First-principles data

SnSi₄C₅ (space group I-4m2), under +2.25% shear between [110] and [001] by GFN1-xTB (tight binding) → hole eff. mass (directional harmonic avg.) 0.801 m₀, E(ε) − E(0) 2.616 meV atom⁻¹, τ 3.199 GPa
Ca₄PdO₆ (space group R-3c), (0001) biaxial strain, ε = -1.2% by LAK → hole eff. mass (directional harmonic avg.) 2.061 m₀, E(ε) − E(0) 2.276 meV atom⁻¹, average in-plane stress (tensile positive) -2.580 GPa